Computed values

Crystal & Space group & Method & Interband ε$_2$ at 0.5 eV & Interband ε$_2$ at 0.75 eV & Interband ε$_2$ at 1 eV & Interband ε$_2$ at 1.25 eV & Interband ε$_2$ at 1.5 eV & Interband ε$_2$ at 2 eV \\
\hline
tetragonal BPdRh$_2$Y & P4/mmm, tetragonal & r2SCAN meta-GGA & 9.1 & 14 & 18 & 23 & 34 & 33 \\